Computed values

[r2SCAN] monoclinic CdHg₂SSeTe (space group P2₁): energy of formation = -0.4 eV per atom
[LDA] Zr2TaMo3 (space group P2/m) (remark: doubtful: it includes the strain energy of another functional's geometry): energy of formation = 0.1 eV per atom
[SevenNet-l3i5 (machine-learned potential)] rhombohedral F₆RbSb (space group R3̄) (remark: doubtful: it relaxed to a cell whose proportions differ from the given one's by over 8%): energy of formation = -2.6 eV per atom
[MS-PBEl] hexagonal AsC₂Lu₄Sb (space group P6̄m2): energy of formation = -0.8 eV per atom
[r2SCAN] trigonal Mg₃Se₅TeZn₃ (space group P3m1): energy of formation = -1.1 eV per atom
[LDA] cubic Al₂CuLa (space group F4̄3m): energy of formation = -0.2 eV per atom
[SevenNet-l3i5 (machine-learned potential)] Y2InC (space group R-3m): energy of formation = -0.5 eV per atom
[r2SCAN+D3(BJ)-ATM] Y2ScInO (space group P4/mmm): energy of formation = -1.6 eV per atom
[r2SCAN] trigonal AlGa₂Pt₂ (space group P3̄m1): energy of formation = -0.8 eV per atom
[HSE06] orthorhombic C₂N₂NbTi₃ (space group Cmmm) (remark: doubtful: it includes the strain energy of another functional's geometry): energy of formation = -1.3 eV per atom
[r2SCAN] calcite CCaO₃ (space group R3̄c): energy of formation = -2.5 eV per atom [experiment: formation enthalpy = -1207.8 kJ/mol (calcite, 298 K)]
[r2SCAN+rVV10] monoclinic HfSe₄Ti (space group C2/c): energy of formation = -1.4 eV per atom
[r2SCAN+D3(BJ)] tetragonal AuLa₂LiO₂Te₂ (space group P4̄m2): energy of formation = -2.3 eV per atom
[r2SCAN] tetragonal CuNi₂W (space group P4/mmm): energy of formation = 0.0 eV per atom
[SCAN+rVV10] tetragonal BCo₂Ga₂La (space group P4/mmm) (remark: doubtful: it includes the strain energy of another functional's geometry): energy of formation = -0.5 eV per atom
[r2SCAN] tetragonal AuLuO (space group P4/nmm): energy of formation = -2.4 eV per atom